Simulation summary

La2MgGeO6 in R-3, element: O, temperature: 1200, vacancies: 4
functional: PET-MAD corrected by r2SCAN+U, by classical dynamics
log10 of O's tracer diffusion coefficient (or its upper limit) at 1200 K with 4% of its sites empty, in dynamics under a potential corrected by DFT: -6.08 cm²/s
log10 of O's ionic conductivity (or its upper limit) at 1200 K with 4% of its sites empty, in dynamics under a potential corrected by DFT: -0.56 S/cm
activation energy of O's diffusion with 4% of its sites empty, in dynamics under a potential corrected by DFT: 0.48 eV